{"formula": "double perovskite Sr2InSbO6", "xc": "r²SCAN", "average partial charge on strontium by Bader partitioning [e]": 1.63, "average partial charge on indium by Bader partitioning [e]": 2.01, "average partial charge on antimony by Bader partitioning [e]": 3.06, "average partial charge on oxygen by Bader partitioning [e]": -1.39}
{"formula": "rubidium aluminum sulfate", "sg": "P-3m1", "xc": "r²SCAN", "average partial charge on rubidium by Bader partitioning [e]": 0.92, "average partial charge on aluminum by Bader partitioning [e]": 2.65, "average partial charge on sulfur by Bader partitioning [e]": 4.18, "average partial charge on oxygen by Bader partitioning [e]": -1.49}
{"formula": "NaMoF6", "sg": "C2/m", "xc": "r2SCAN+U", "average partial charge on sodium by Bader partitioning [e]": 0.92, "average partial charge on molybdenum by Bader partitioning [e]": 3.02, "average partial charge on fluorine by Bader partitioning [e]": -0.66}
{"formula": "K2FeMo2O8·2H2O", "sg": "P-1", "xc": "r2SCAN+U", "average partial charge on potassium by Bader partitioning [e]": 0.89, "average partial charge on iron by Bader partitioning [e]": 1.55, "average partial charge on molybdenum by Bader partitioning [e]": 2.73, "average partial charge on oxygen by Bader partitioning [e]": -1.13, "average partial charge on hydrogen by Bader partitioning [e]": 0.63}
{"formula": "Sr2InIO6", "sg": "C2/m", "xc": "r²SCAN", "average partial charge on strontium by Bader partitioning [e]": 1.64, "average partial charge on indium by Bader partitioning [e]": 1.95, "average partial charge on iodine by Bader partitioning [e]": 2.59, "average partial charge on oxygen by Bader partitioning [e]": -1.30}
{"formula": "CaGaN", "sg": "P4/nmm", "xc": "r²SCAN", "average partial charge on calcium by Bader partitioning [e]": 1.46, "average partial charge on gallium by Bader partitioning [e]": 0.31, "average partial charge on nitrogen by Bader partitioning [e]": -1.77}
{"formula": "Ca2Ni3PtSb4", "sg": "P-4m2", "xc": "r²SCAN", "average partial charge on calcium by Bader partitioning [e]": 1.44, "average partial charge on nickel by Bader partitioning [e]": -0.36, "average partial charge on platinum by Bader partitioning [e]": -1.09, "average partial charge on antimony by Bader partitioning [e]": -0.17}
{"formula": "La2Pd3Ag6", "sg": "P-62m", "xc": "r²SCAN", "average partial charge on lanthanum by Bader partitioning [e]": 1.65, "average partial charge on palladium by Bader partitioning [e]": -0.77, "average partial charge on silver by Bader partitioning [e]": -0.16}
{"formula": "GdVB4", "sg": "Pbam", "xc": "r²SCAN", "average partial charge on gadolinium by Bader partitioning [e]": 1.59, "average partial charge on vanadium by Bader partitioning [e]": 1.14, "average partial charge on boron by Bader partitioning [e]": -0.68}
{"formula": "NiPd5", "sg": "R32", "xc": "r²SCAN", "average partial charge on nickel by Bader partitioning [e]": 0.41, "average partial charge on palladium by Bader partitioning [e]": -0.08}
{"formula": "La6Pd13Zn4", "sg": "Im-3m", "xc": "r²SCAN", "average partial charge on lanthanum by Bader partitioning [e]": 1.50, "average partial charge on palladium by Bader partitioning [e]": -0.73, "average partial charge on zinc by Bader partitioning [e]": 0.13}
{"formula": "ThCoSi3", "sg": "I4mm", "xc": "r²SCAN", "average partial charge on thorium by Bader partitioning [e]": 1.77, "average partial charge on cobalt by Bader partitioning [e]": -0.93, "average partial charge on silicon by Bader partitioning [e]": -0.28}
{"formula": "BaDyFe2O5", "sg": "Pmma", "xc": "r2SCAN+U", "average partial charge on barium by Bader partitioning [e]": 1.56, "average partial charge on dysprosium by Bader partitioning [e]": 2.21, "average partial charge on iron by Bader partitioning [e]": 1.58, "average partial charge on oxygen by Bader partitioning [e]": -1.38}
{"formula": "BaSn", "sg": "I4_1/amd", "xc": "r²SCAN", "average partial charge on barium by Bader partitioning [e]": 1.19, "average partial charge on tin by Bader partitioning [e]": -1.19}
{"formula": "Rb3Sr2US6", "sg": "C2/m", "xc": "r2SCAN+rVV10", "average partial charge on rubidium by Bader partitioning [e]": 0.80, "average partial charge on strontium by Bader partitioning [e]": 1.53, "average partial charge on uranium by Bader partitioning [e]": 2.21, "average partial charge on sulfur by Bader partitioning [e]": -1.28}
{"formula": "Cu2SeF", "sg": "C2/m", "xc": "r²SCAN", "average partial charge on copper by Bader partitioning [e]": 0.67, "average partial charge on selenium by Bader partitioning [e]": -0.56, "average partial charge on fluorine by Bader partitioning [e]": -0.78}